DFT results

When Br3Cs2F3In2 in R3m ((0001) plane strained biaxially by +3.6%) is calculated with DFT (PBEsol), the theoretical lowest direct bandgap is 2.918 eV.

We ran WC on CuPt-type GaInP2 and found that its theoretical lowest direct bandgap is 0.626 eV. In the lab, it shows a band gap of 1.85 eV (CuPt-ordered, 298 K, ordered alloy, smallest gap observed).

When La3O6Sc in Pm is calculated with DFT (PBEsol) (remark: doubtful: it relaxed to a cell whose proportions differ from the given one's by over 8%), the theoretical lowest direct bandgap is 3.720 eV.

We ran HSE06@PBE on germanium disulphide (GeS2) in P42/nmc ((001) plane strained biaxially by -3%) and found that its theoretical lowest direct bandgap is 2.640 eV.